Simulation summary

When free-electron attachment to vapor-phase CH₂FCF₃ releasing one fluorine atom and leaving CH₂FCF₂⁻ as a loosely bound adduct of its fragments (parent molecule: 1,1,1,2-tetrafluoroethane) is calculated with CCSD(T)//ωB97X-D3(BJ) (remark: not checked against measurements), the thermochemical onset at 0 K is 3.13 eV.
We ran ωB97M-V//ωB97X-D3(BJ) on RhCl⁻ formation by electron attachment to gas-phase RhOCl with loss of a neutral oxygen atom (remark: not checked against measurements; unsure, as CCSD(T) disagrees; spin-contaminated) and found that its thermochemical onset at 0 K is 2.02 eV.
When the gas-phase dissociative electron attachment e⁻ + TiCp(OMe) → TiCp + OCH3⁻ is calculated with r2SCAN-D4//ωB97X-D3(BJ) (remark: not checked against measurements; a ground state's spin is unsure), the thermochemical onset at 0 K is 3.53 eV.
When the gas-phase negative-ion formation process BrCl + e⁻ → Cl + Br⁻ is calculated with r2SCAN-D4//ωB97X-D3(BJ) (remark: not checked against measurements), the thermochemical onset at 0 K is -1.09 eV.
We ran ωB97M-V//ωB97X-D3(BJ) on the gas-phase dissociative ionization e⁻ + Mo(EtCp)(NO) → Mo(NO) + EtCp⁺ + 2 e⁻ (remark: not checked against measurements; a ground state's spin is unsure; spin-contaminated) and found that its thermochemical onset at 0 K is 11.57 eV.
We ran B2GP-PLYP-D3(BJ)//ωB97X-D3(BJ) on GaH₂⁻ formation through loss of neutral NiPr₂ in DEA to gaseous GaH₂(NiPr₂) (remark: not checked against measurements) and found that its thermochemical onset at 0 K is 2.41 eV.
We ran ωB97M-V//ωB97X-D3(BJ) on the gas-phase dissociative electron attachment e⁻ + InHBr2 → InHBr + Br⁻ (remark: not checked against measurements) and found that its thermochemical onset at 0 K is 0.13 eV.
When the electron-capture-induced dissociation of vapor-phase Ru(CO) into CO and Ru⁻ is calculated with r2SCAN-D4//ωB97X-D3(BJ) (remark: not checked against measurements; an atom's spin-orbit lowering may be too small), the thermochemical onset at 0 K is 1.58 eV.
We ran PBE0-D3(BJ)//ωB97X-D3(BJ) on the gas-phase ion-pair formation e⁻ + SeHMe → SeH⁻ + CH3⁺ + e⁻ (remark: not checked against measurements) and found that its thermochemical onset at 0 K is 10.55 eV.
When the gas-phase dissociative electron attachment e⁻ + EtNH2 → CH3CHNH2 + H⁻ (parent molecule: ethylamine) is calculated with PBE0-D3(BJ)//ωB97X-D3(BJ) (remark: not checked against measurements), the thermochemical onset at 0 K is 3.10 eV.
We ran PBE0-D3(BJ)//ωB97X-D3(BJ) on the process MoO₂(OH)(g) + e⁻ → MoO(OH)(g) + O⁺(g) + 2e⁻ (remark: not checked against measurements) and found that its thermochemical onset at 0 K is 19.93 eV.
When the gas-phase dissociative ionization e⁻ + WO(OH) → W(OH)⁺ + O + 2 e⁻ is calculated with CCSD(T)//ωB97X-D3(BJ) (remark: not checked against measurements), the thermochemical onset at 0 K is 15.09 eV.
When the gas-phase dissociative electron attachment e⁻ + Si(tBu)F3 → SiF3 + tBu⁻ is calculated with B2GP-PLYP-D3(BJ)//ωB97X-D3(BJ) (remark: not checked against measurements), the thermochemical onset at 0 K is 4.00 eV.
We ran PBE0-D3(BJ)//ωB97X-D3(BJ) on AlH₂⁻ formation through loss of neutral PH₃ in DEA to gaseous AlH₂(PH₃) (remark: not checked against measurements) and found that its thermochemical onset at 0 K is -0.31 eV.
When the gas-phase dissociative ionization e⁻ + Mo(dmae)2 → Mo(dmae) + dmae⁺ (rearranged) + 2 e⁻ (dmae: 2-dimethylaminoethoxo) is calculated with PBE0-D3(BJ)//ωB97X-D3(BJ) (remark: not checked against measurements; a ground state's spin is unsure), the thermochemical onset at 0 K is 9.92 eV.
When the gas-phase ion-pair formation e⁻ + RuCpCl(CO)2 → RuCp(CO)2⁺ + Cl⁻ + e⁻ is calculated with B2GP-PLYP-D3(BJ)//ωB97X-D3(BJ) (remark: not checked against measurements), the thermochemical onset at 0 K is 6.72 eV.